Calculated properties

α-cristobalite SiO2(101) with 4.9 single silanols per nm², F atom (bonded to Al; accepting 2 H bonds from O) of intact adsorbed AlMe2F, coverage 0.61 per nm²
functional: r2SCAN ΔSCF on r2SCAN+rVV10 geometries
remark: not checked against measurements
core-level F 1s binding-energy shift (relative to F bonded to Al in gaseous AlMe2F): -0.18 eV
initial-state part of the F 1s shift (relative to F bonded to Al in gaseous AlMe2F): 0.87 eV
final-state (screening) part of the F 1s shift (relative to F bonded to Al in gaseous AlMe2F): -1.05 eV